Simulation summary

ωB97M-V with measured sublimation enthalpies gives the reaction 3/2 Zn(C2H5)2(g) + 1/2 [RhCl3]2(g) → Rh(s) + 3/2 ZnCl2(g) + 3/2 C2H4(g) + 3/2 C2H6(g) (remark: this method missed its lab check) a reaction enthalpy at 298 K of -5.04 eV.